{"compound": "alpha-Al2O3", "system": "interstitial C (C_i), charge +1, spin 1/2, about C1 symmetry, nucleus: O with 1 C at 1.45 Å and 3 Al at 1.94 to 2.08 Å, 1.45 Å from the atom with the most spin", "method": "PBEsol on HSE06 geometries", "remark": "this charge is never the stable one", "isotropic ¹⁷O hyperfine coupling a [MHz]": -4.08, "axial ¹⁷O hyperfine coupling b (A∥ = a + 2b) [MHz]": -8.80, "quadrupole coupling eQVzz/h of ¹⁷O [MHz]": -6.39, "net spin on the atom (in its Voronoi cell) [electrons]": 0.050}
{"compound": "baddeleyite-type HfO2", "system": "substitutional Co impurity at the Hf site (Co_Hf), charge 0, spin 5/2, about C1 symmetry, nucleus: O with 1 Co at 2.06 Å and 3 Hf at 2.12 to 2.22 Å, 2.06 Å from the atom with the most spin", "method": "PBEsol on HSE06 geometries", "remark": "a lower, rearranged state exists", "isotropic ¹⁷O hyperfine coupling a [MHz]": -9.94, "axial ¹⁷O hyperfine coupling b (A∥ = a + 2b) [MHz]": -2.94, "quadrupole coupling eQVzz/h of ¹⁷O [MHz]": -1.92, "net spin on the atom (in its Voronoi cell) [electrons]": 0.120}